{"formula": "orthorhombic Ga₂BP₃", "sg": "Imm2", "xc": "DFT-LDA", "conduction-band effective mass [m_e]": 0.33}
{"formula": "tetragonal copper magnesium aluminum sulfide (CuMg₂AlS₄)", "sg": "I4̄", "xc": "r2SCAN+D4", "softest optical mode frequency at q = 0 (negative if unstable) [1/cm]": 95.08, "average ε_∞": 4.718, "n_avg (long-wavelength limit, mean over directions)": 2.172, "birefringence (n_e − n_o)": 0.030}
{"formula": "orthorhombic Al₃NPAs", "sg": "Imm2", "xc": "PET-OMat-S (machine-learned potential)", "Debye temperature from elastic constants [K]": 526.6}
{"formula": "tetragonal Zr-In-Zn compound Zr₃In₂Zn", "sg": "P4/mmm", "xc": "r²SCAN", "mean density of states in a window of roughly ±0.2 eV centred on E_F [states/eV per atom]": 0.637, "direction-averaged Drude plasma frequency [eV]": 3.654, "basal-plane Drude plasma energy ħω_p [eV]": 4.265, "free-carrier plasma energy in the c direction [eV]": 1.916, "directionally averaged resistivity–mean free path product [10⁻¹⁶ Ω m²]": 17.36, "ρλ perpendicular to the c-axis [10⁻¹⁶ Ω m²]": 12.70}